{"formula": "Ba₂Sb₂HF", "sg": "Pm, monoclinic", "xc": "r2SCAN+rVV10", "density [g/cc]": 5.11, "ΔE vs. competing phases [meV per atom]": 103, "crystal binding energy relative to isolated atoms [eV atom⁻¹]": 3.81, "DOS at EF [per eV per atom]": 0.05}